DFT results

crystal  case  functional  remark  log10 of the rate constant of the reaction from the adsorbed state in s⁻¹ (250 °C)
β-Si3N4(0001) with 6.0 OH and 6.0 NH per nm²  reaction O-H* + Ru(chd)(CO)3 → O-Ru(CO)3(chd·H)* (Ru(chd)(CO)3 = tricarbonyl(1,3-cyclohexadiene)ruthenium), 1.50 nm² cell, gas at 10 Pa  transition-state theory on HSE06-D3(BJ)//r²SCAN+rVV10  r2SCAN+rVV10 missed its lab check on sticking probabilities; a lower path may exist; the slab has a lower form; with estimated vibrations  1.1
a-SiO2 (4.1 OH/nm²)  reaction imidazole → N2C3H3* + H* (by N-H scission, opening one of the surface's Si-O bonds), 1.45 nm² supercell, gas pressure 10 Pa  transition-state theory on HSE06-D3(BJ)//r²SCAN+rVV10  r2SCAN+rVV10 missed its lab check on sticking probabilities; one patch of a glass that a learned potential made; the slab has a lower form; with estimated vibrations  -11.6
bare Ru(0001) surface  reaction Ta(NtBu)(NMe2)3 → Ta(NtBu)(NMe2)2* + NMe2* (Ta(NtBu)(NMe2)3 = (tert-butylimido)tris(dimethylamido)tantalum), 1.01 nm² supercell, gas pressure 10 Pa  transition-state theory on optB88-vdW//r²SCAN+rVV10  r2SCAN+rVV10 missed its lab check on sticking probabilities; crowded by its periodic images  9.5
bare W(110) surface  reaction [C2H5O]* + Hf(OtBu)4 → OtBu* + [C2H5O]Hf(OtBu)3 (Hf(OtBu)4 = tetrakis(tert-butoxo)hafnium) at a full inhibitor layer of ethanol (bound by EtOH → C2H5O* + ½ H2; 6.7 per nm²), 1.48 nm² supercell, gas pressure 10 Pa  transition-state theory on optB88-vdW//r²SCAN+rVV10  not checked against measurements; from a constrained structure, not a true saddle; with estimated vibrations  -39.6
a-Al2O3 (7.2 OH/nm²)  reaction O-H* + SiH3Cl → O-SiH2Cl* + H2, 1.11 nm² supercell, gas pressure 10 Pa  transition-state theory on HSE06-D3(BJ)//r²SCAN+rVV10  r2SCAN+rVV10 missed its lab check on sticking probabilities; a higher saddle may lie on the way; includes a surface proton's move; one patch of a glass that a learned potential made; other bonds change too; the slab has a lower form; with estimated vibrations  1.5
a-HfO2 (6.7 OH/nm²)  reaction O-H* + Hf(MeCp)2Me(OMe) → O-Hf(MeCp)2Me* + MeOH (Hf(MeCp)2Me(OMe) = methoxo(methyl)bis(methylcyclopentadienyl)hafnium) at a full inhibitor layer of butylphosphonic acid (bound by BuPO3H2 + OH* → PC4H10O3* + H2O; 3.3 per nm²), less one molecule per cell,, 1.19 nm² supercell, gas pressure 10 Pa  transition-state theory on ωB97M-V//r²SCAN+rVV10  not checked against measurements; from a constrained structure, not a true saddle; one patch of a glass that a learned potential made; with estimated vibrations  1.2